Calculated properties

Calculations on FeGe2 (space group Fmmm, #69) with GGA-PBEsol yield an electronic DOS in a window of about ±0.4 eV centered on the Fermi energy of 0.474 states/eV per atom and a maximum site-projected spin moment of 1.283 μB. Measurements on FeGe2 (I4/mcm) find an ordered moment of 1 μB (for Fe, 4.2 K, approximate).
With GFN1-xTB (tight binding), we obtain for ordered MoS0.5Se1.5 (space group P-6m2, #187) (biaxial ε_∥ = -0.75%, (0001) plane) (remark: doubtful: it relaxed to a cell whose proportions differ from the given one's by over 8%) a hole effective mass (harmonic mean over directions) of 1.524 m₀, an E(ε) − E(0) of 1.128 meV/atom and an average of the two in-plane principal stresses (tension taken as positive) of -1.239 GPa.